cubic Pt(100) grown on cubic RuAl(100), fit 4 | r²SCAN+rVV10 | ideal work of separation (W_sep) 4.82 J/m^2 | shortest interatomic distance across the interface 2.45 Å | work function difference (film minus the substrate) 1.26 eV
monoclinic BiVO4(010) grown on orthorhombic Ba2ZnSb2(010) | r²SCAN+rVV10 | ideal work of separation (W_sep) 1.01 J/m^2 | shortest interatomic distance across the interface 2.65 Å | potential step due to the interface dipole 2.15 eV
cubic VN(100) grown on cubic BaZrO3(100) | r²SCAN+rVV10 | shortest interatomic distance across the interface 2.14 Å | potential step due to the interface dipole 0.986 eV
TiO2(101) [I4_1/amd] on an orthorhombic Sr2SnS4(010) substrate, fit 2 | r²SCAN+rVV10 with HSE06 band edges | barrier height for holes going from the film to the substrate -1.77 eV | barrier height for electrons going from the substrate to the film -1.76 eV
orthorhombic SiSe2(110) on a tetragonal Bi2OS2(001) substrate | r²SCAN+rVV10 with HSE06 band edges | barrier height for holes going from the film to the substrate -0.741 eV | barrier height for electrons going from the substrate to the film 0.976 eV
orthorhombic FeAs2(010) on a tetragonal SnO2(100) substrate | r²SCAN+rVV10 with HSE06 band edges | barrier height for holes going from the film to the substrate 2.22 eV | barrier height for electrons going from the substrate to the film 0.691 eV
cubic CoGa(110) grown on rhombohedral Al2O3(01-12), fit 2 | r²SCAN+rVV10 | shortest interatomic distance across the interface 2.02 Å | potential step due to the interface dipole 0.992 eV
tetragonal NaLiSrSiO4 [I-4] | PBE0 | DFT-PBE0 energy gap Eg 7.13 eV
cubic ZnTe(110) on a cubic BeS(110) substrate | r²SCAN+rVV10 with HSE06 band edges | barrier height for holes going from the film to the substrate 1.68 eV | barrier height for electrons going from the substrate to the film -0.361 eV
orthorhombic PdInSn [Fmmm], (101) slab | r²SCAN | surface energy per unit area 0.74 J/m^2
Fe on top of HfO2 | r²SCAN (remark: a learned potential made the glass; this method failed a lab check: effective work function on HfO₂) | WF_eff 4.15 eV
tetragonal Ca4PtSn3 [P4/mmm] | GGA-PBEsol | heat of formation -0.71 eV per atom
GaAs/AlAs on AlAs0.875Sb0.125(001) | HSE06 + SOC | barrier height for electrons going from the first layer to the second layer 0.184 eV | barrier height for holes going from the first layer to the second layer 0.602 eV | computed bandgap of the first layer 1.11 eV | computed bandgap of the second layer 1.90 eV; vs measured: the interface of GaAs with AlAs: conduction band offset 0.29 eV (AlAs's edge is the higher, 300 K), valence band offset 0.55 eV (in size)
cubic NaI(100) on a rhombohedral NaInSe2(10-14) substrate | r²SCAN+rVV10 with HSE06 band edges | barrier height for holes going from the film to the substrate -0.528 eV | barrier height for electrons going from the substrate to the film 2.16 eV
In0.3125Ga0.6875As/In0.4375Al0.5625As0.25P0.75 heterojunction (substrate: In0.125Ga0.875As(001)) | HSE06 + SOC | barrier height for electrons going from the first layer to the second layer 0.503 eV | barrier height for holes going from the first layer to the second layer 0.703 eV | computed bandgap of the first layer 0.848 eV | computed bandgap of the second layer 2.05 eV
monolayer PtSe2 on Cu(100) | r²SCAN+rVV10 | unrelaxed W_sep 1.27 J/m^2 | vertical distance between the monolayer and the surface 2.23 Å | work function Φ of the contact 4.68 eV | change in E_vac after adding the 2D layer 0.220 eV